Calculated properties

Formula, Symmetry, System, Theory, Result
cubic AlNiMo₂, Fm3̄m, at 6 gigapascals, vdW-DF-cx, density of states within about 0.2 eV of the Fermi level 0.991 states/eV per atom; mean Fermi velocity 3.048 10⁵ m/s
orthorhombic PtNi₂Fe, Pmmm, -, PET-OMat-S (machine-learned potential), shear modulus (Hill average) 79.99 GPa; Young's modulus (Hill average) 210.1 GPa; Poisson's ratio (Hill average) 0.313; longitudinal speed of sound in a polycrystal 4.885 km/s; transverse speed of sound in a polycrystal 2.547 km/s; elastic Debye temperature 366.6 K
rhombohedral Al₂Zr₅C₃, R3̄m, -, r2SCAN, density of states within about 0.2 eV of the Fermi level 0.277 states/eV per atom
tetragonal NbK₃O₈, I4̄2m, -, MACE-MPA-0 (machine-learned potential), volume 16.3 Å³/atom